DFT results

Formula; Space group; Case; Theory; Remark; Highest zone-center phonon [cm-1]
tetragonal AlAuCaSi2; I-4m2, tetragonal; -; GGA-PBEsol; without LO-TO splitting; 464
FrAlS2; C2/c; on the lattice of FrGaS2; r2SCAN meta-GGA; without LO-TO splitting; 510
rhombohedral PbAg2SrCl6; R-3, rhombohedral; under an applied pressure of 3 GPa; GGA-PBEsol; without LO-TO splitting; 249
trigonal CuLuS2; P3m1, trigonal; -; HSE06 hybrid DFT; without LO-TO splitting; 338